First-principles data

r²SCAN+rVV10 gives tetragonal TiNi4Zn2Ge [P4/mmm, tetragonal] (ordered, space group P4/mmm, 67% unlike pairs) a volume of 12.0 Å³ per atom.
EAM (force field) gives orthorhombic TiCo6Al6 [Immm, orthorhombic] ((001) in-plane biaxial strain of -1%) (remark: doubtful: it relaxed to a cell whose proportions differ from the given one's by over 8%) a volume of 14.5 Å³ per atom.
rev-vdW-DF2 gives rhombohedral Bi4S3 [R-3m, rhombohedral] a volume of 28.4 Å³ per atom.
r²SCAN-L gives Ag2CeN2 [P-3m1] (-1.2% biaxial strain in the (0001) plane) a volume of 15.2 Å³ per atom.